* tetragonal zirconium iridium silicide (ZrIr₂Si₂) (space group I4/mmm, #139): r2SCAN meta-GGA heat of formation -1.0 eV atom⁻¹
* trigonal Al₂SSe₂ (space group P3̄m1, #164): TM (remark: doubtful: it includes the strain energy of another functional's geometry) heat of formation -0.9 eV atom⁻¹
* VMoP2 (space group P-3m1): r2SCAN meta-GGA heat of formation -0.8 eV atom⁻¹
* trigonal Pd-Ni compound PdNi₂ (space group P3̄m1, #164): DFT (PBEsol) heat of formation 0.1 eV atom⁻¹
* hexagonal Ru-Co compound RuCo₅ (space group P6̄2m, #189): r²SCAN+rVV10 heat of formation 0.1 eV atom⁻¹
* monoclinic tantalum platinum sulfide (TaPtS₄) (space group P2/m, #10): r²SCAN+D3(BJ) heat of formation -0.8 eV atom⁻¹
* rhombohedral Ta-Nb-Rh compound Ta₃Nb₄Rh₆ (space group R3̄m, #166): r2SCAN meta-GGA heat of formation -0.5 eV atom⁻¹
* hexagonal lanthanum copper selenide (LaCuSe₂) (space group P6₃/mmc, #194): DFT (PBEsol) heat of formation -1.1 eV atom⁻¹
* trigonal sodium magnesium bismuth iodide (NaMgBiI₆) (space group P312, #149): DFT (PBEsol) heat of formation -1.0 eV atom⁻¹
* TiMoPbC (space group P63mc): r2SCAN meta-GGA heat of formation -0.3 eV atom⁻¹
* In2Ge2O7 (space group P43212): MACE-MPA-0 (machine-learned potential) heat of formation -1.8 eV atom⁻¹
* tetragonal Ni-In-Bi compound Ni₅In₂Bi (space group I4/mmm, #139): RPA@r²SCAN heat of formation 0.1 eV atom⁻¹
* orthorhombic InAgTeS (space group I2₁2₁2₁, #24): PET-OMat-S+D3(BJ) (machine-learned potential) heat of formation -0.3 eV atom⁻¹
* MnCoP (space group P-62m): optB88-vdW (remark: doubtful: it includes the strain energy of another functional's geometry) heat of formation -0.6 eV atom⁻¹
* monoclinic Bi₄Se₄TeS (space group C2/m, #12): rev-vdW-DF2 heat of formation -0.3 eV atom⁻¹
* tetragonal Mg-Zr-Sc-Ru compound MgZr₂ScRu₂ (space group I4mm, #107): PET-OMAD-S (machine-learned potential) heat of formation -0.4 eV atom⁻¹